At the PBEsol on HSE06 geometries level, Hf on Al's site next to Mg on Al's site in alpha-Al2O3 (R-3c) (charge -1, spin 1/2, about C3 symmetry, nucleus: Al with 6 O at 1.85 to 1.98 Å, 5.07 Å from the atom with the most spin, mean of 3 alike) shows an e²qQ/h of ²⁷Al of 2.32 MHz and a N↑ − N↓ in the atom's Voronoi cell of 0.003 electrons.
According to r2SCAN on HSE06 geometries, Ta on Al's site in wurtzite AlN (P63mc) (charge +1, spin 1/2, about Cs symmetry, nucleus: Al with 4 N at 1.88 to 1.91 Å, 3.26 Å from the atom with the most spin) has an e²qQ/h of ²⁷Al of 2.06 MHz and a N↑ − N↓ in the atom's Voronoi cell of 0.013 electrons.